Simulation summary

Formula	Space group	Method	Plasma energy [eV]	Root mean square Fermi speed [×10⁶ m/s]	Coupling weighted logarithmic mean phonon energy [meV]	Coupling weighted root mean square phonon energy [meV]	Lambda times mean square phonon energy [meV²]	Phonon energy below which half of lambda lies [meV]
tantalum aluminum carbide (Ta₅Al₃C)	P6₃/mcm, hexagonal	PBEsol + spin-orbit coupling	2.3	0.29	17	26	230	14